DFT results

Formula, Symmetry, Theory, Result
CeEuAgSi3, Fmmm, DFT-r2SCAN, shortest Si–Si distance 2.34 Å; shortest Ag–Si bond length 2.47 Å; shortest Ce–Si bond length 3.15 Å; shortest Eu–Ag bond length 3.24 Å
intermetallic CuAu2Zn8, C2/m, DFT-r2SCAN, shortest Cu–Zn bond length 2.50 Å; shortest Zn–Zn distance 2.52 Å; shortest Au–Zn bond length 2.67 Å
CsHBrF, Pm, r²SCAN+rVV10, shortest H–F bond length 0.99 Å; shortest H–Br bond length 1.96 Å; shortest Cs–F bond length 3.13 Å
MnCoRh4Ga2, P4/mmm, DFT-r2SCAN, shortest Co–Rh bond length 2.58 Å; shortest Rh–Ga bond length 2.58 Å; shortest Mn–Rh bond length 2.61 Å
intermetallic CrCo2Ir, Ama2, DFT-r2SCAN, shortest Co–Co distance 2.50 Å; shortest Cr–Ir bond length 2.54 Å
intermetallic LaYPt10, Pmmm, DFT-r2SCAN, shortest Pt–Pt distance 2.66 Å; shortest Y–Pt bond length 3.05 Å; shortest La–Pt bond length 3.12 Å
Y7AuSe5, Cmcm, r²SCAN+rVV10, shortest Y–Se bond length 2.80 Å; shortest Y–Au bond length 2.96 Å
Ba3CoTc2O9 (barium cobalt technetium oxide), C2/m, r²SCAN+U, shortest Tc–O bond length 1.89 Å; shortest Co–O bond length 2.09 Å; shortest Ba–O bond length 2.83 Å